Compound  Symmetry  Functional  Remark  AgTeF$_6$–AgTeCl$_6$ mixing energy (Fm$\bar{3}$m endmembers as reference) [meV atom⁻¹]
AgTeCl$_2$F$_4$  #139  r2SCAN-L  doubtful: it includes the strain energy of another functional's geometry  -11.51